Calculated properties

At the OFR2 level, Ge1 In8 O4 Si3 (C2) (remark: doubtful: it includes the strain energy of another functional's geometry) shows a ΔE_mix vs. I4̄2d In₂GeO and I4̄2d In₂SiO of 0.286 meV per atom.